Calculated properties

Task: estimate the LAK on r2SCAN geometries result for an O atom (bonded to 1 In, 1 Ga and 2 Zn; 3.13 Å from the defect) at an O vacancy holding two H (charge +2; as one H on metal and a hydroxyl; the missing O was bonded to 1 In, 1 Ga and 1 Zn; nearest metals Ga at 1.8 Å, In at 2.4 Å, Zn at 2.5 Å, Zn at 3.0 Å and Ga at 3.6 Å) in amorphous form of InGaZnO4 (remark: such values missed their lab check; a learned potential made the glass).
Answer: ¹⁷O quadrupolar coupling constant C_Q 3.56 MHz